Simulation summary

* Li10N3At (P-6m2, No. 187): r2SCAN r2SCAN-calculated gap in the absence of spin-orbit effects 1.89 eV
* TiHfO4 (P-1, No. 2): r2SCAN r2SCAN-calculated gap in the absence of spin-orbit effects 3.64 eV; vs lab value: TiHfO4 (orthorhombic, Pbcn): optical gap = 3.42 eV (film, as deposited, indirect allowed transition, XPS Hf:Ti 0.48:0.52, optical absorption)
* Tl3CsSe2 (C2/m, No. 12): r2SCAN r2SCAN-calculated gap in the absence of spin-orbit effects 0.90 eV
* TlK3Cl4 (I4/mmm, No. 139): r2SCAN r2SCAN-calculated gap in the absence of spin-orbit effects 3.97 eV
* ZrBaSi2O7 (P2_1/c, No. 14): r2SCAN r2SCAN-calculated gap in the absence of spin-orbit effects 5.47 eV
* RbLi7Si2O8 (C2/m): r2SCAN r2SCAN-calculated gap in the absence of spin-orbit effects 5.67 eV
* Ca4GeN4 (P2_1/c, No. 14): r2SCAN r2SCAN-calculated gap in the absence of spin-orbit effects 1.84 eV
* Ca3As2O8 (C2/m, No. 12): r2SCAN r2SCAN-calculated gap in the absence of spin-orbit effects 4.27 eV
* Au2K4SbAs (Amm2, No. 38): r2SCAN r2SCAN-calculated gap in the absence of spin-orbit effects 1.23 eV
* RbAg2Be2F7 (R32): r2SCAN r2SCAN-calculated gap in the absence of spin-orbit effects 2.85 eV
* Ra2H3Cl (P-3m1, No. 164): r2SCAN r2SCAN-calculated gap in the absence of spin-orbit effects 2.87 eV
* C12H14I2N2O8 (P-1): r2SCAN r2SCAN-calculated gap in the absence of spin-orbit effects 3.66 eV